Calculated properties

LAK on r²SCAN geometries predicts that an H atom (neighbours Ga at 1.59 Å (which has 3 O), In at 2.31 Å (5 O); nearest O at 2.60 and 2.70 Å) at an O vacancy holding two H (charge +2; as one H on metal and a hydroxyl; the missing O was bonded to 1 In and 2 Ga; nearest metals Ga at 1.8 Å, In at 2.1 Å, Ga at 2.2 Å, In at 3.3 Å and Ga at 3.6 Å) in amorphous InGaO_x (In/Ga = 1/2) (remark: such values missed their lab check, which had only other elements; a learned potential made the glass; the structure isn't a minimum in HSE06) has a ²H C_Q of 0.074 MHz and a ηQ of 0.09.